Ta4GeSi7 [P3212]
functional: r2SCAN
smallest principal value of the plasma frequency tensor: 2.88 eV
largest principal plasma frequency: 3.88 eV
ρλ product: 23.4 10⁻¹⁶ Ω m²
ρ_0λ along the optimal transport axis: 21.8 10⁻¹⁶ Ω m²
ρλ figure of merit along the least favorable axis: 27.3 10⁻¹⁶ Ω m²
root-mean-square Fermi speed ⟨v_F²⟩^(1/2): 4.34 10⁵ m/s